bond scission of adsorbed CHCCHCHCC that gives CCCHCHCC* and H* on rhodium (100)
functional: harmonic transition-state theory on r²SCAN+rVV10//rev-vdW-DF2
remark: the same calculation in rev-vdW-DF2 missed its lab check on barriers
log10 of the forward rate constant in s⁻¹ (200 °C): 6.5
log10 of the forward rate constant in s⁻¹ (300 °C): 7.8
log10 of the forward rate constant in s⁻¹ (400 °C): 8.6
log10 of the backward rate constant in s⁻¹ (300 °C, per site at unit coverages): 6.4

reaction Ru(CH3)Cp(CO)2* → Ru(CH3)Cp(CO)* + CO* on Ru(0001) precovered with 7.5 NH per nm², 1.59 nm² surface supercell
functional: harmonic transition-state theory on optB88-vdW//rev-vdW-DF2
remark: the same calculation in rev-vdW-DF2 missed its lab check on clean surfaces' barriers; the layer has a lower arrangement that the search missed; may be too fast, as any rise to the separated fragments isn't counted
log10 of the forward rate constant in s⁻¹ (200 °C): 11.2
log10 of the forward rate constant in s⁻¹ (300 °C): 11.5
log10 of the forward rate constant in s⁻¹ (400 °C): 11.7
log10 of the reaction probability per collision from the gas (300 °C, if the layer doesn't block it): 0.0